r²SCAN gives the (10-11) face of Ni<sub>4</sub>Zn [R-3m] (thickness t = 4.3 Å) a magnetic moment of 0.58 Bohr magnetons per atom.